DFT results

1. a-SiO2 (4.1 OH/nm²), loss peak (mostly the O-H stretch of hydrogen-bonded OH bonded to Si) in the infrared difference spectrum (after less before, reacting groups only, field normal to the surface, 20 cm-1 line width) of the step O-H* + SiMe3(NMe2) → O-SiMe2(NMe2)* + CH4, supercell cross-section 1.5 nm²: r2SCAN+rVV10 (remark: such values missed their lab check in r2SCAN+rVV10; one small patch, and a learned potential made the glass; noisy force constants; the product may have lower forms) harmonic vibrational wavenumber ν̃ 3604 cm^-1
2. Si(001)-2×1 with all other surface sites capped by H, band of the antisymmetric B-H stretch of BH2 bonded to two Si (one mode per cell) at the reacting site after the step B2H6(g) → BH3* + BH3(g) (at the two atoms of one dimer (bare Si and bare Si)), supercell cross-section 2.4 nm²: rev-vdW-DF2 (remark: the product may have lower forms) harmonic vibrational wavenumber ν̃ 2544 cm^-1